{"compound": "Ni5Cu7", "space_group": "C2/m", "method": "DFT (PBEsol)", "density of states within about 0.4 eV of the Fermi level [states/eV per atom]": 1.175}
{"compound": "LaPt2AlSi", "space_group": "P4/nmm", "system": "neutral Al-on-Pt antisite (5-fold site), 40-atom cell", "method": "r²SCAN+SOC", "density of states within about 0.4 eV of the Fermi level [states/eV per atom]": 0.557}